Computed values

Crystal & Space group & Theory & net spin moment [μB/atom] \\
\hline
Ba8Mo8O31(O2) & P1 & r2SCAN & 0.0 \\
rhombohedral Mg$_8$Rh$_3$IrCu$_{12}$ & R-3m & r2SCAN & 0.0 \\